DFT (r2SCAN) predicts that In9Sc2Sr3 in Immm has a mean interband ε2 from 800 to 2500 nm of 28. DFT (r2SCAN) gives LaAgGa3 in I-4m2 a mean interband ε2 from 800 to 2500 nm of 31. DFT (r2SCAN) predicts that Mn2CaC2 in I4/mmm has a mean interband ε2 from 800 to 2500 nm of 17. DFT (r2SCAN) gives Pd6Sb2P in P-62m a mean interband ε2 from 800 to 2500 nm of 27. DFT (r2SCAN) predicts that AlTa3N in Cmcm has a mean interband ε2 from 800 to 2500 nm of 32. DFT (r2SCAN) predicts that YMgRhIn3 in Pmma has a mean interband ε2 from 800 to 2500 nm of 25. DFT (r2SCAN) gives IrNi2V in I-4m2 a mean interband ε2 from 800 to 2500 nm of 45. DFT (r2SCAN) predicts that Zr6IrZn in R-3 has a mean interband ε2 from 800 to 2500 nm of 53. DFT (r2SCAN) predicts that Ca2RhCu3 in R-3m has a mean interband ε2 from 800 to 2500 nm of 38. r2SCAN+rVV10 gives TaBSe in R-3m a mean interband ε2 from 800 to 2500 nm of 15. DFT (r2SCAN) gives Ga6Mg2Sr in Immm a mean interband ε2 from 800 to 2500 nm of 23. DFT (r2SCAN) gives Bi4Rh6Ba in P-6m2 a mean interband ε2 from 800 to 2500 nm of 33.